Computed values

Q: What does GFN1-xTB (tight binding) give for ordered In$_{0.25}$Ga$_{0.75}$P$_{0.5}$As$_{0.5}$ [Cm, no. 8]?
A: The lowest optical phonon at the zone centre (negative if imaginary) is 45.83 cm⁻¹.

Task: estimate the SevenNet-l3i5 (machine-learned potential) result for Ca$_{2}$La$_{4}$Sn$_{2}$CN [I4/mmm, no. 139].
Answer: formation energy -0.76 eV per atom

Q: What does GGA-PBEsol give for CaZn$_{7}$O$_{8}$ [P3m1, no. 156] (+2.25% (10-10) biaxial strain) (remark: doubtful)?
A: The static dielectric constant is 10.3.

Task: estimate the AM05 result for Ti$_{3}$Al$_{5}$ [Fmm2, no. 42].
Answer: volume 16.1 Å³ per atom

Task: estimate the GGA-PBEsol result for V$_{8}$Pd [I4/mmm, no. 139].
Answer: lowest optical phonon at the zone centre (negative if imaginary) 146.4 cm⁻¹

Q: What does r²SCAN give for LiTiPdAl [F-43m]?
A: The volume is 14.4 Å³ per atom.

Q: What does HISS give for Pd$_{3}$Au [I4/mmm, no. 139] (remark: doubtful: it relaxed to a cell whose proportions differ from the given one's by over 8%)?
A: The density of states within about 0.2 eV of the Fermi level is 0.663 states/eV per atom and the mean Fermi velocity is 5.249 10⁵ m/s.

Task: estimate the HSE06 result for L10 TiAl ([001]–[110] shear strain: +2.4%).
Answer: calculated band gap 0.00 eV
Experiment gives unstrained TiAl (phase not stated) a band gap of 0 eV (metallic, no gap).

Task: estimate the GGA-PBEsol result for chalcopyrite MgGeP$_{2}$.
Answer: elastic constant C44 44.56 GPa, Poisson's ratio (Hill average) 0.308, longitudinal speed of sound in a polycrystal 6.021 km/s, transverse speed of sound in a polycrystal 3.172 km/s and elastic Debye temperature 377.4 K

Q: What does GGA-PBEsol give for SrRu2Ga3 [P6/mmm]?
A: The volume is 18.0 Å³ per atom.

Task: estimate the r²SCAN result for Cd$_{2}$HgS$_{2}$Te [Imm2, no. 44].
Answer: volume 28.6 Å³ per atom

Q: What does rev-vdW-DF2 give for TeSe$_{2}$ [R-3m, no. 166] (uniaxial strain ε = +0.5% along [1-100])?
A: The volume is 27.9 Å³ per atom.

Q: What does PET-MAD-S 1.6 (machine-learned potential) give for MoSiSb [P4/nmm, no. 129]?
A: The volume is 17.3 Å³ per atom.

Q: What does WC give for Mg$_{2}$Hg$_{4}$Se$_{3}$S$_{3}$ [P1, no. 1]?
A: The formation energy is -0.65 eV per atom.

Task: estimate the GW (G0W0 from PBE) result for ordered CdBeS$_{1.5}$Se$_{0.5}$ [R3m, no. 160].
Answer: calculated band gap 2.64 eV

Q: What does AM05 give for SrLaRu$_{2}$Ge$_{2}$ [P4mm, no. 99]?
A: The volume is 22.1 Å³ per atom.